Computed values

A random distribution of W on the Ru sublattice of hexagonal ruthenium (Ru) (P6₃/mmc) (6.2 defects per 100 lattice sites) was studied in PBEsol, where its typical nearest-neighbor distance d(W–W) equals 3.59 Å, its typical shortest W–Ru distance for each W atom equals 2.63 Å and its typical nearest-neighbor distance d(Ru–Ru) equals 2.62 Å.